We ran PBE on Ni3Cu3Sn2 (space group Pmm2) (ε_biax = +1% in the (001) plane) and found that its longest distance from Cu to its first shell of neighbours is 2.848 Å.
When AgCu2Sn (space group Pm) (-0.8% uniaxial strain parallel to [010]) is calculated with LDA, the longest distance from Cu to its first shell of neighbours is 3.127 Å and the mean transverse strain is 0.360 %.
When InCu7O4 (space group C2/m) (ε_biax = +2.25% in the (001) plane) is calculated with PBEsol, the longest distance from Cu to its first shell of neighbours is 1.849 Å and the strain normal to the (001) plane is -3.622 %.
We ran r2SCAN on dicopper tin trisulfide (space group Cc) (ε_biax = -1.2% in the (001) plane) and found that its longest distance from Cu to its first shell of neighbours is 2.313 Å and its strain normal to the (001) plane is 0.943 %.